Simulation summary

Q: What does HSE06 give for ordered PbSe0.25Te0.75 (R-3m)?
A: The calculated widest gap near the Fermi level is 0.931 eV and the calculated gap between filled and empty levels is 0.931 eV.